Simulation summary

Compound	Method	Remark	out-of-plane static dielectric constant of the film
ZrO2(111) (Fm-3m) on CoSi2(111) (Fm-3m)	r2SCAN+rVV10	it rests on a soft mode; this method missed its lab check	37.4
ZrO2(100) (Pca2_1) on W(100) (Im-3m)	r2SCAN+rVV10	this method missed its lab check	20.9
SiO2(100) (I-42d) on monolayer MoSe2	r2SCAN+rVV10	this method missed its lab check	3.79
HfO2(001) (P4_2/nmc) (distorted by relaxation) on NbN(100) (Fm-3m)	r2SCAN+rVV10	this method missed its lab check	18.7
Pnma YF3(010) on Pm-3m RuAl(100)	r2SCAN+rVV10	this method missed its lab check	8.95
YScO3(001) (Pnma) on Ta(110) (Im-3m)	r2SCAN+rVV10	this method missed its lab check	23.9
I41/amd ZrSiO4(110) on P63mc MoN(11-20)	r2SCAN+rVV10	this method missed its lab check	12.4
SrZrO3(010) (Pnma) on Mo2N(001) (I4_1/amd)	r2SCAN+rVV10	it rests on a soft mode; this method missed its lab check	34.5
Cmc21 Si2N2O(110) on Fm-3m Cu(100)	r2SCAN+rVV10	this method missed its lab check	5.93
Fm-3m ZrO2(111) on monolayer HfS2	r2SCAN+rVV10	it rests on a soft mode; this method missed its lab check	37.4
LaOF(100) (P4/nmm) on monolayer WSe2	r2SCAN+rVV10	this method missed its lab check	15.0
La2Si2O7(001) (P2_1/c) on Fe(100) (Im-3m)	r2SCAN+rVV10	this method missed its lab check	10.7
Al2O3(01-12) (R-3c) on W(100) (Im-3m)	r2SCAN+rVV10	this method missed its lab check	9.89
Pca21 ZrO2(100) on Pnma NiSi(001)	r2SCAN+rVV10	this method missed its lab check	21.0
P3121 GeO2(10-10) on monolayer WS2	r2SCAN+rVV10	this method missed its lab check	6.48
YF3(010) (Pnma) on TiN(100) (Fm-3m)	r2SCAN+rVV10	this method missed its lab check	8.95
Fm-3m HfO2(111), distorted by relaxation, on P63/mmc Ru(0001)	r2SCAN+rVV10	it rests on a soft mode; this method missed its lab check	37.5
HfO2(011) (Pbca) on WC(11-20) (P-6m2)	r2SCAN+rVV10	this method missed its lab check	20.1
HfO2(010) (Pbca) on W(100) (Im-3m)	r2SCAN+rVV10	this method missed its lab check	22.7
LaLuO3(100) (Pnma) on Pd(100) (Fm-3m)	r2SCAN+rVV10	this method missed its lab check	25.5
R-3m YOF(01-12) on Im-3m Mo(111)	r2SCAN+rVV10	this method missed its lab check	12.0
P63mc BeO(10-10) on Fm-3m Rh(100)	r2SCAN+rVV10	this method missed its lab check	6.70
P42/mnm MgF2(101) on P42/mnm MoO2(100)	r2SCAN+rVV10	this method missed its lab check	4.81
Mg(OH)2(0001) (P-3m1) on Co(0001) (P6_3/mmc)	r2SCAN+rVV10	this method missed its lab check	4.05
LaOBr(001) (P4/nmm) on Au(100) (Fm-3m)	r2SCAN+rVV10	this method missed its lab check	11.1
SrF2(111) (Fm-3m) on Rh(111) (Fm-3m)	r2SCAN+rVV10	this method missed its lab check	6.39
Zr3GeO8(103) (I-42m) on NiAl(110) (Pm-3m)	r2SCAN+rVV10	this method missed its lab check	22.3
Ca(OH)2(0001) (P-3m1) on CoSi2(111) (Fm-3m)	r2SCAN+rVV10	this method missed its lab check	4.30
La2O3(110) (Ia-3) on Pt(110) (Fm-3m)	r2SCAN+rVV10	this method missed its lab check	16.7
a-SiO2 on 3C-SiC(001), slab 1 of 3	r2SCAN+rVV10	not checked against measurements	3.79
LaAlO3(10-14) (R-3c) (distorted by relaxation) on RuO2(100) (P4_2/mnm)	r2SCAN+rVV10	this method missed its lab check	25.1
ZrO2(001) (P4_2/nmc) on SrRuO3(101) (Pnma)	r2SCAN+rVV10	this method missed its lab check	17.6